Simulation summary

| formula | space group | method | volume [Å³ per atom] |
|---|---|---|---|
| FeIrO4 | Cmmm, no. 65 | r²SCAN+U | 10.6 |
| Sr2Ni | C2/m, no. 12 | r2SCAN | 37.6 |
| Sc7In3 | Cmmm, no. 65 | r²SCAN+rVV10 | 22.9 |
| Sr2FeAlO6 | P4/mmm, no. 123 | r2SCAN | 10.9 |